{"formula": "InAg8Te6", "sg": "P1", "case": "pair in the middle configuration", "xc": "DFT-r2SCAN", "remark": "doubtful: the cells may differ in a second way, such as a distortion that only some of them made, so their differences needn't come from the stated change", "E_int of the pair (< 0 for attraction) [eV]": -0.724}
{"formula": "CsSrBiBr6(11-20)", "sg": "P312", "case": "thickness t = 11.5 Å", "xc": "DFT-HSE06", "theoretical smallest direct gap [eV]": 3.743}
{"formula": "HfZn3Ga3", "sg": "R-3m", "xc": "r2SCAN+SOC", "cell volume per atom [Å^3/atom]": 18}
{"formula": "In2Ga6N7As", "sg": "P3m1", "xc": "DFT-HSE06", "theoretical E_gap (HOMO-LUMO) [eV]": 0.000}
{"formula": "ordered ZnS0.25Se0.75", "sg": "Amm2", "case": "S-site Te, dopant: Te, 25%", "xc": "DFT-HSE06", "theoretical largest E_g near the Fermi energy [eV]": 2.316, "theoretical E_gap (HOMO-LUMO) [eV]": 2.316}
{"formula": "ilmenite-type ZnSiO3", "sg": "R-3", "case": "In substituting for Zn, 1 in 8", "xc": "r2SCAN+D3(BJ)-ATM", "remark": "doubtful", "total spin magnetic moment of the cell [μ_B]": 0.481, "largest local magnetic moment (spin contribution) [μ_B]": 0.091}
{"formula": "Hf3Sn2S5Se5", "sg": "P3m1", "case": "Sn-site Cr (site 2 of 2), 1 out of 6", "xc": "DFT-HSE06", "remark": "doubtful: the moment doesn't fit the electron count, so bands are partly filled on this k-mesh", "theoretical largest E_g near the Fermi energy [eV]": 0.752, "theoretical E_gap (HOMO-LUMO) [eV]": 0.000, "total spin magnetic moment of the cell [μ_B]": 3, "largest local magnetic moment (spin contribution) [μ_B]": 2.977}
{"formula": "Ir7Rh3(110)", "sg": "C2/m", "case": "thickness t = 11.0 Å", "xc": "DFT-r2SCAN", "γ_surf [J/m^2]": 3.1}
{"formula": "Mg4Pd5Au(110)", "sg": "P4/mmm", "case": "thickness t = 9.1 Å", "xc": "AM05", "work function φ [eV]": 3.9}
{"formula": "TaRh4Al5", "sg": "P4/mmm", "case": "Al-site Ge (site 1 of 3), 1 out of 20", "xc": "DFT-r2SCAN", "electronic DOS in a window of about ±0.4 eV centered on the Fermi energy [states/eV per atom]": 0.345}
{"formula": "NiCu8", "sg": "I4/mmm", "xc": "vdW-DF3-opt1", "theoretical band-gap energy [eV]": 0.0}
{"formula": "CaPd3Au2(0001)", "sg": "R-3m", "case": "thickness t = 7.0 Å", "xc": "DFT-PBEsol", "work function φ [eV]": 3.8}
{"formula": "In3GaSb4", "sg": "C2", "case": "neutral Sb vacancy (site 2 of 2), 24-atom cell, from the pure elements", "xc": "vdW-DF-C09", "remark": "doubtful: it includes the strain energy of another functional's geometry", "formation enthalpy [eV]": 1.0}
{"formula": "Cd2ZnS2Te", "sg": "P3m1", "xc": "PET-OMAD-S+D3(BJ) (machine-learned potential)", "ΔE_f [eV/atom]": -0.5}
{"formula": "YWO4", "sg": "Cmmm", "xc": "MACE-MPA-0 (machine-learned potential)", "softest optical mode frequency at q = 0 (negative if unstable) [1/cm]": 91.13}
{"formula": "InAl3P3As", "sg": "Pmm2", "case": "neutral P-on-As antisite, 64-atom cell, from the pure elements", "xc": "PET-OMat-S (machine-learned potential)", "formation enthalpy [eV]": -0.3}